First-principles data

(0001) face of wurtzite-structure ZnO after hydroxylation, carrying 5.6 OH bridges per nm², O atom (in OH; bonded to H, and to 3 Zn of the surface) of reacted HCOOH (split into OH (on Zn) and CHO (on O and Zn)), coverage 0.92 per nm² | r2SCAN on r2SCAN+rVV10 geometries (remark: the slab has an unscreened polarization field; other products may be lower) | ground-state partial charge on O from Bader analysis: -1.31 e | net Bader charge of the core-ionized oxygen atom, core-hole charge included: -0.85 e | Bader electrons gained by the adsorbate upon core-hole creation (overestimates the charge transfer): 0.29